{"formula": "Zn3CuCdMgO6", "sg": "P3", "xc": "MVS", "density of states within about 0.4 eV of the Fermi level [states/eV per atom]": 0.348, "spin polarisation near the Fermi level [%]": -92.38, "largest spin moment on one atom [μB]": 0.612}
{"formula": "Hf2Nb2CN3", "sg": "P4/mmm", "case": "neutral Nb-on-Hf antisite (next to 2 C and 4 N), 32-atom cell", "xc": "optB88-vdW", "density of states within about 0.4 eV of the Fermi level [states/eV per atom]": 0.399}
{"formula": "Sn2GeSe4", "sg": "C2/m", "xc": "LDA", "density of states within about 0.4 eV of the Fermi level [states/eV per atom]": 0.334, "shear modulus (Hill average) [GPa]": 18.67, "Young's modulus (Hill average) [GPa]": 49.88, "highest zone-centre vibration of the computed cell [cm⁻¹]": 206.2, "Poisson's ratio (Hill average)": 0.336, "longitudinal speed of sound in a polycrystal [km/s]": 3.551}
{"formula": "Pt2CuAl", "sg": "P4/mmm", "case": "Si substituting for Al, 25% Si", "xc": "LDA", "density of states within about 0.4 eV of the Fermi level [states/eV per atom]": 0.224}
{"formula": "TiAl3-type InPd3", "case": "Pt-for-In substitution, 1 out of 8", "xc": "HSE06", "density of states within about 0.4 eV of the Fermi level [states/eV per atom]": 0.422}
{"formula": "Ta3Si5C8", "sg": "Pm", "xc": "optB88-vdW", "density of states within about 0.4 eV of the Fermi level [states/eV per atom]": 0.334}
{"formula": "Al3Ni7", "sg": "C2/m", "xc": "PBEsol", "density of states within about 0.4 eV of the Fermi level [states/eV per atom]": 0.782}
{"formula": "Pt2Ni2GeSi", "sg": "P4mm", "case": "neutral Ni-on-Si antisite, 24-atom cell", "xc": "r2SCAN", "density of states within about 0.4 eV of the Fermi level [states/eV per atom]": 0.393, "spin polarisation near the Fermi level [%]": -36.99, "net spin moment of the cell [μB]": 2.105, "largest spin moment on one atom [μB]": 1.020}
{"formula": "Sc2Y2CSb2", "sg": "I4/mmm", "xc": "PBEsol", "density of states within about 0.4 eV of the Fermi level [states/eV per atom]": 0.701}
{"formula": "NiPdPt6", "sg": "P4/mmm", "case": "neutral Pt vacancy defect (next to 4 Ni and 8 Pt), 32-atom simulation cell", "xc": "r2SCAN", "remark": "doubtful: the cells may be in different spin or electronic states, so their differences needn't come from the stated change", "density of states within about 0.4 eV of the Fermi level [states/eV per atom]": 1.122, "spin polarisation near the Fermi level [%]": -21.11, "net spin moment of the cell [μB]": 9.181, "largest spin moment on one atom [μB]": 1.122}
{"formula": "Mo3S3I", "sg": "R-3", "case": "neutral Mo vacancy defect, 28-atom simulation cell", "xc": "HSE06", "density of states within about 0.4 eV of the Fermi level [states/eV per atom]": 0.236}
{"formula": "Al2NbTi", "sg": "P4/mmm", "case": "Ta-for-Nb substitution, 1 out of 8", "xc": "HSE06", "density of states within about 0.4 eV of the Fermi level [states/eV per atom]": 0.435}
{"formula": "L12 Pt3Cr", "case": "Co-for-Pt substitution, 1 out of 24", "xc": "PBEsol", "remark": "doubtful", "density of states within about 0.4 eV of the Fermi level [states/eV per atom]": 1.043, "spin polarisation near the Fermi level [%]": 65.42, "net spin moment of the cell [μB]": 18.66, "largest spin moment on one atom [μB]": 2.772}
{"formula": "Ti2ZrHf5N4", "sg": "P1", "case": "B-for-N substitution (next to 3 Hf, 2 Ti and 1 Zr), 1 out of 12", "xc": "r2SCAN", "density of states within about 0.4 eV of the Fermi level [states/eV per atom]": 0.429}
{"formula": "Al6Pd5", "sg": "C2/m", "xc": "LDA", "density of states within about 0.4 eV of the Fermi level [states/eV per atom]": 0.321}
{"formula": "SrCa2Zn2Ga2", "sg": "R-3m", "case": "neutral Zn-on-Ga antisite, 28-atom cell", "xc": "PBEsol", "density of states within about 0.4 eV of the Fermi level [states/eV per atom]": 0.498}
{"formula": "V10Si6C", "sg": "P-31m", "xc": "PBEsol", "density of states within about 0.4 eV of the Fermi level [states/eV per atom]": 0.695}
{"formula": "PdAu2Ag5", "sg": "Pbam", "xc": "LDA", "density of states within about 0.4 eV of the Fermi level [states/eV per atom]": 0.297}
{"formula": "BaZnIn3", "sg": "I4mm", "case": "Mg substituting for Zn, 1 in 5", "xc": "PBEsol", "density of states within about 0.4 eV of the Fermi level [states/eV per atom]": 0.372}
{"formula": "tantalum disilicide", "sg": "P3_212", "case": "Ru-for-Si substitution, 1 out of 18", "xc": "r2SCAN", "density of states within about 0.4 eV of the Fermi level [states/eV per atom]": 0.358}
{"formula": "BiSn2Au6", "sg": "C2/c", "xc": "PBEsol", "density of states within about 0.4 eV of the Fermi level [states/eV per atom]": 0.353}
{"formula": "W2Ta2SSe7", "sg": "Pm", "case": "neutral Se vacancy defect (site 7 of 7), 24-atom simulation cell", "xc": "HSE12s", "density of states within about 0.4 eV of the Fermi level [states/eV per atom]": 0.322}
{"formula": "Sn3Pd2RhY3", "sg": "P31m", "case": "Ge-for-Sn substitution, 1 out of 9", "xc": "HSE06", "density of states within about 0.4 eV of the Fermi level [states/eV per atom]": 0.259}
{"formula": "Pt3Mo8W", "sg": "P2/m", "case": "neutral antisite Pt on the Mo sublattice (site 4 of 5), 24-atom simulation cell", "xc": "HISS", "density of states within about 0.4 eV of the Fermi level [states/eV per atom]": 0.565}
{"formula": "Cu2SrO3", "sg": "Cmmm", "xc": "vdW-DF", "density of states within about 0.4 eV of the Fermi level [states/eV per atom]": 0.305}
{"formula": "Cu3RhMg4", "sg": "P4/mmm", "xc": "PBEsol+SOC", "density of states within about 0.4 eV of the Fermi level [states/eV per atom]": 0.397}
{"formula": "α-molybdenum diboride", "case": "Se-for-B substitution, 12.5% Se-doped", "xc": "LDA", "density of states within about 0.4 eV of the Fermi level [states/eV per atom]": 0.339}
{"formula": "Pd26ZnTa9", "sg": "I4/mmm", "xc": "HSE06", "density of states within about 0.4 eV of the Fermi level [states/eV per atom]": 0.278}
{"formula": "Al6CoRh3Ru2", "sg": "I4/mmm", "xc": "r2SCAN-L", "remark": "doubtful", "density of states within about 0.4 eV of the Fermi level [states/eV per atom]": 0.282}
{"formula": "hexagonal ditantalum nitride", "sg": "P-31m", "case": "B-for-N substitution (site 2 of 2), 1 out of 9", "xc": "HSE06", "density of states within about 0.4 eV of the Fermi level [states/eV per atom]": 0.241}
{"formula": "UNi2P2", "sg": "I4/mmm", "xc": "LDA", "density of states within about 0.4 eV of the Fermi level [states/eV per atom]": 1.405, "spin polarisation near the Fermi level [%]": 32.93, "largest spin moment on one atom [μB]": 1.159}
{"formula": "Ta3ZrC4", "sg": "Pmmm", "xc": "WC", "density of states within about 0.4 eV of the Fermi level [states/eV per atom]": 0.315}